Computed values

PBEsol run on La2 O6 Pt1 Zn1 in C2/m, No. 12 finished: ΔE relative to P21/c = 14.94 meV atom⁻¹